With r²SCAN, we obtain for AgCu2Br3 in No. 63 a formation enthalpy of -0.39 eV per atom.
Calculations on BaCaZr2O6 in No. 123 (under 2.5 GPa pressure) with GGA-PBE yield a relative change in volume ΔV/V0 of -1.575 %.
With GGA-PBEsol, we obtain for PtPd in No. 227 a calculated bandgap of 0.00 eV.
Calculations on Pb2HfTiO6 in Pmm2 with GGA-PBEsol (remark: doubtful) yield an average electron effective mass of 1.02 m_0.
Calculations on C15 ThOs2 with GGA-PBEsol yield a compression modulus of 231 GPa.
With GGA-PBEsol, we obtain for SnGeSi2O8 in No. 35 (ε_[100] = +3.6%, uniaxial) a volume of 9.5 Å^3/atom.
Calculations on V4Mn2Ni3O18 in P-1 with PBE+U yield a unit-cell parameter a of 4.877 Å, a lattice parameter b of 7.147 Å and a lattice constant c of 9.025 Å.
Calculations on BaSrZr2O6 in No. 38 with HSE06@PBE yield a calculated direct band gap of 5.477 eV.